First-principles data

r2SCAN+rVV10//rev-vdW-DF2 gives the reaction Cu(acac)2* → Cu(CH3C(O)CHC(CH2)O)(acac)* + H* on Al-terminated θ-CuAl2(001) precovered with 3.8 CH3 per nm² (1.83 nm² cell, acac: acetylacetonate) (remark: the same calculation in rev-vdW-DF2 missed its lab check on clean surfaces' barriers; the surface itself rearranges; it may split as it lands; the search may have missed a lower arrangement of the layer) an energy barrier for the surface reaction from the adsorbed initial state of 1.01 eV.